Calculated properties

| Crystal | Symmetry | Case | Theory | Result |
|---|---|---|---|---|
| orthorhombic NaCrF3 | Pnma, no. 62 | - | r2SCAN+U | D_calc 3.47 g/cm3; signed distance to the hull of all other phases (positive above) 59 meV per atom |
| hexagonal ordered Hf0.5Zr0.5N | P63/mmc, no. 194 | ISPIN = 1 | r2SCAN | D_calc 10.45 g/cm3; cohesive energy Ec 7.32 eV atom⁻¹; density of states at the Fermi level 0.15 per eV per atom |